{"formula": "AgF2", "case": "sheet", "xc": "DFT-HSE06", "remark": "doubtful: this k-mesh is coarse for a metal", "workfunction [eV]": 7.5}
{"formula": "MoTe2", "case": "sheet", "xc": "DFT-HSE06", "remark": "doubtful: this k-mesh is coarse for a metal", "workfunction [eV]": 4.6}
{"formula": "NbZrS2Te2", "case": "isolated sheet, both in-plane lattice constants changed by +1.2%", "xc": "DFT (LDA)", "workfunction [eV]": 5.0}
{"formula": "AgGaSeTe", "case": "sheet, on the lattice of InGaSeTe", "xc": "DFT-PBE", "workfunction [eV]": 5.2}